DFT results

r2SCAN+rVV10 predicts that rock-salt CaO with 2 Ba for Ca in 16 formula units (one quasi-random cell, stress-free) (remark: not checked against measurements) has a formation energy with respect to 0.875 rocksalt CaO + 0.125 rocksalt BaO of 121.6 meV per formula unit.